thortveitite-type indium disilicate, wavelength: 589 | HSE06 with independent particles | optical absorption coefficient at 589 nm (HSE06 bands) 0 per μm | independent-particle optical dielectric constant from the HSE06 band structure 2.95 | HSE06 Abbe number 56.4
BaZnBO₃F (space group P6̄, #174) | DFT-r2SCAN (remark: without LO-TO splitting) | highest-frequency Γ mode without LO–TO splitting 1252 1/cm